{"formula": "Ti5Si3N", "sg": "P63/mcm", "xc": "DFT-r2SCAN", "unscreened free-carrier plasma energy ħω_p [eV]": 2.61, "minimum unscreened ħω_p over polarizations [eV]": 2.32, "position of the lowest plasmon resonance [eV]": 17.22, "solar-weighted absorptance of an optically thick sample [%]": 47, "luminous transmittance of a 10 nm thick film [%]": 24, "width of the hyperbolic frequency range [eV]": 0.00}
{"formula": "KPaAs2", "sg": "R-3m", "xc": "r2SCAN+rVV10 shifted to the HSE06 gap", "ordinary-ray index of refraction at a wavelength of 589 nm": 5.26, "c-axis refractive index at 589 nm": 3.16}